DFT results

transition-state theory on r2SCAN+rVV10 predicts that the reaction O-H* + Hf(NMe2)4 → O-Hf(NMe2)3* + HNMe2 (Hf(NMe2)4 = tetrakis(dimethylamido)hafnium) on a-HfO₂ with an OH site density of 6.7 sites/nm² (cell footprint 1.19 nm², gas pressure set to 10 Pa) (remark: this method missed its lab check on sticking probabilities; a lower path may exist; includes a rearrangement of the surface; one patch of a glass that a learned potential made; with estimated vibrations) has a log10 of the net rate per site in s⁻¹, ignoring competing reactions (150 °C) of 4.1, a log10 of the net rate per site in s⁻¹, ignoring competing reactions (250 °C) of 4.1, a log10 of the net rate per site in s⁻¹, ignoring competing reactions (350 °C) of 4.0 and a log10 of the net rate per site in s⁻¹, ignoring competing reactions (450 °C) of 4.0.